Simulation summary

According to HSE, triclinic GaSiO3 (P1, triclinic) has a calculated band gap E_g of 4.38 eV.
According to r2SCAN+rVV10, tetragonal Zr3Ge2 (P4/mbm, tetragonal) has a calculated band gap E_g of 0.00 eV.